First-principles data

## Au2Pd9Zn (space group No. 123), N_i⁰ defect, 24-atom simulation cell, with respect to the elemental phases
PBEsol results
formation energy: 1.2 eV

## SSe9Sn3Ti2 (space group No. 1), S_Se⁰ defect (site 8 of 9), 30 atoms per supercell
rVV10 results
density of states within about 0.4 eV of the Fermi level: 0.390 states/eV per atom

## Cs2I3Rb (space group No. 71)
SevenNet-0 (machine-learned potential) results
remark: without LO-TO splitting
highest zone-center phonon: 64 cm-1

## Fe8Co6MnNi (space group Fmmm)
MEAM (force field) results
transverse speed of sound in a polycrystal: 3.057 km/s
elastic Debye temperature: 450.1 K

## Sr2CaPt6PdB2 (space group C2/m), Al substituting for Pt, 1 in 18
r2SCAN+D3(BJ)-ATM results
remark: doubtful: it includes the strain energy of another functional's geometry
substitution energy: 0.8 eV

## AgAl3Ba (space group No. 107), Va_Ba⁰ defect, 25 atoms per supercell
r2SCAN+SOC results
density of states within about 0.4 eV of the Fermi level: 0.431 states/eV per atom

## TiNbGe2Si2 (space group C2)
r2SCAN results
formation energy: -0.4 eV/atom

## Cl6CsInV (space group No. 149), Va_Cl⁰ defect, 27 atoms per supercell
GAM results
remark: not the ground state
net spin moment of the cell: 8 μB
largest spin moment on one atom: 2.568 μB

## Ni2RhSc4Zn (space group No. 166), Cd_Zn defect, 1 of 4 replaced
r2SCAN results
lattice constant a: 4.554 Å
lattice constant c: 22.42 Å
mean distance from the doped site to its 8 nearest neighbours: 2.881 Å
change in volume per atom: 1.278 %

## CuPt3Y2 (10-10) (space group No. 194), 14.1-Å-thick slab
BEEF-vdW results
density of states within about 0.2 eV of the Fermi level: 0.552 states/eV per atom

## TiMo2Al (space group F-43m)
r2SCAN-L results
calculated band gap: 0.0 eV

## BPt2 (space group No. 194), Mg_Pt defect, 1 of 16 replaced
LAK results
remark: doubtful: it includes the strain energy of another functional's geometry
substitution energy: -1.6 eV